{"compound": "La₃RhSe₂", "space_group": "No. 139", "method": "PET-OMat-S (machine-learned potential)", "lowest q = 0 optical phonon frequency ν_opt (minus sign if imaginary) [cm⁻¹]": 52.65}
{"compound": "VFeCo₆", "space_group": "No. 187", "method": "WC", "remark": "doubtful: it includes the strain energy of another functional's geometry", "formation energy [eV atom⁻¹]": -0.1}
{"compound": "RbPbGeO₃F", "space_group": "No. 187", "method": "r²SCAN", "electron effective mass [m_0]": 0.93}
{"compound": "SrY2S4", "space_group": "P2/m", "method": "r²SCAN", "compression modulus [GPa]": 51}
{"compound": "LaGa₂", "space_group": "No. 191", "method": "PBEsol+SOC", "mean density of states in a window of roughly ±0.2 eV centred on E_F [states/eV per atom]": 0.568, "mean Fermi speed [10⁵ m/s]": 4.532}
{"compound": "FeCo₃Pd₃", "space_group": "No. 44", "method": "EAM (force field)", "lowest q = 0 optical phonon frequency ν_opt (minus sign if imaginary) [cm⁻¹]": 55.77}
{"compound": "SrRuFeO₆", "space_group": "No. 163", "system": "-3% isotropic strain within the (0001) plane", "method": "mBEEF", "magnetic moment [μB per atom]": 0.7}
{"compound": "Nb2Sn3Ge", "space_group": "Fdd2", "system": "+1.2% uniaxial strain along [001]", "method": "HSE06", "calculated VBM–CBM gap [eV]": 0.0}
{"compound": "CSe₂", "space_group": "No. 136", "system": "pressurized to 2 GPa", "method": "LDA", "remark": "doubtful", "electron effective mass [m_0]": 0.83}
{"compound": "Ga₃B₂As₅", "space_group": "No. 44", "method": "GGA-PBEsol", "volume per atom [Å³/atom]": 19}
{"compound": "HgZn₄SSe₄", "space_group": "No. 160", "method": "GGA-PBEsol", "calculated minimum direct band gap [eV]": 0.187}
{"compound": "KBe₂BO₃Br₂", "space_group": "No. 155", "method": "SevenNet-l3i5 (machine-learned potential)", "volume per atom [Å³/atom]": 18}
{"compound": "NbPt", "space_group": "No. 129", "method": "HSE06", "mean density of states in a window of roughly ±0.2 eV centred on E_F [states/eV per atom]": 0.408, "mean Fermi speed [10⁵ m/s]": 6.562}
{"compound": "CH₈N₄O₄Te", "space_group": "No. 2", "system": "+2% biaxial strain in (100), no Poisson relaxation", "method": "r2SCAN+rVV10", "calculated VBM–CBM gap [eV]": 3.3}
{"compound": "BaW₇O₉", "space_group": "No. 123", "system": "in the unit cell of BaNb₇O₉", "method": "r²SCAN", "mean density of states in a window of roughly ±0.4 eV centred on E_F [states/eV per atom]": 0.578}
{"compound": "AgMnTiS₄", "space_group": "No. 74", "method": "GGA-PBEsol", "a [angstrom]": 7.052, "lattice parameter b [angstrom]": 7.198, "lattice constant c [angstrom]": 10.07, "calculated density [g/cm^3]": 4.404, "nearest-neighbor distance averaged over all atoms [angstrom]": 2.383}
{"compound": "FeNi₅", "space_group": "No. 12", "method": "GGA-PBEsol", "volume per atom [Å³/atom]": 11}
{"compound": "PtTeO", "space_group": "No. 123", "method": "GGA-PBEsol", "formation energy [eV atom⁻¹]": 0.0}
{"compound": "Ru₃CuAl₂", "space_group": "No. 156", "method": "r2SCAN+rVV10", "mean density of states in a window of roughly ±0.2 eV centred on E_F [states/eV per atom]": 0.843}
{"compound": "Sc₂FeGaC", "space_group": "No. 123", "method": "GGA-PBEsol", "lowest q = 0 optical phonon frequency ν_opt (minus sign if imaginary) [cm⁻¹]": 54.64}
{"compound": "NaNbS₂", "space_group": "No. 187", "method": "vdW-DF-C09", "formation energy [eV atom⁻¹]": -1.6}
{"compound": "Co₂Pt₂NiAl", "space_group": "No. 12", "method": "PBEsol+DMFT", "calculated VBM–CBM gap [eV]": 0.0}
{"compound": "RuPdCo", "space_group": "No. 156", "method": "PET-OMat-S (machine-learned potential)", "compression modulus [GPa]": 195}
{"compound": "SrYF₅", "space_group": "No. 123", "system": "in the unit cell of SrLaF₅", "method": "HSE06", "calculated VBM–CBM gap [eV]": 8.1}